DFT results

Task: estimate the DFT-r2SCAN result for the (11$\bar{2}$0) surface plane of rhombohedral Cl1 Cs1 O3 (R3m, no. 160) (slab thickness = 12.7 Å).
Answer: surface energy 0.18 J/m²